Within r2SCAN, Nb10Ge7 (P-31m) is found to have a lowest antisite pair formation energy of 2.94 eV.
ZrAsSe (Immm) was studied in r2SCAN, where its D_calc equals 6.57 g/cm³, its cohesion energy equals 4.97 eV atom⁻¹ and its density of states at the Fermi level equals 0.134 per eV per atom.
Within r2SCAN+U+rVV10, VO4BFH (10-1) (P-1) is found to have an ionization potential (IP) of 8.42 eV.
LiFeO2 (P63mc) was studied in HSE06, where its net spin moment equals 1.25 μ_B/atom.
Within r2SCAN, Nb2Sr7O12 (11-1) (P2/c) is found to have a surface energy γ of 0.94 J/m².
Within r2SCAN+U, Al4Ga3MnO12 (P-1) is found to have a volume of 9.2 Å³/atom.
Within r2SCAN, CaSi4O9 (P21) is found to have a net spin moment of 0.00 μ_B/atom.
Within r2SCAN, CoLiH3 (Pm-3m) is found to have a bulk modulus of 95 GPa.
Cu3Mn (111) (Pm-3m) was studied in r2SCAN, where its surface energy γ equals 1.45 J/m².
Within r2SCAN, against HSE06's band edges, Vac_O in TiHfBa2O6 (Fm-3m) is found to have an E_C − E_D of the O vacancy of 0.02 eV and a depth of the defect's deepest level from the nearer band edge of 0.73 eV.
Al6RbSi2F27 (P63/mmc) was studied in r2SCAN, where its elongation ratio of the Wulff shape equals 1, its ECS flatness equals 3.2, its largest {hkl} Wulff area fraction equals 62 %, its average surface energy γ_avg of the Wulff particle equals 0.35 J/m², its ΔE_f (5 nm particle) equals -3.626 eV atom⁻¹ and its particle sphericity from the Wulff construction equals 0.74.
Within a hydrogen-like model (on r2SCAN's band mass), interstitial H in Ca3Sn2O7 (Amm2) (remark: a hydrogen-like estimate) is found to have a deepest defect transition level measured from the nearer of the VBM and CBM (HSE06) of 0.04 eV and a depth of the hydrogen interstitial donor level below the conduction band edge, from HSE06 of 0.04 eV.
The (0001) surface of Ti5Ta3Al2B8C2 (P63/mmc) was studied in r2SCAN, where its surface energy γ equals 2.44 J/m².
Au2SiSe3 (Cc) was studied in PBEsol, where its bulk modulus equals 28 GPa.
Within r2SCAN, ScSbO3 (R-3) is found to have a D_calc of 4.18 g/cm³, a signed distance to the hull of all other phases (positive above) of 32 meV per atom and a cohesion energy of 5.62 eV atom⁻¹.
Within HSE06, Mg15CaGe16AsN31 (P1) is found to have a computed E_g^SOC of 3.05 eV.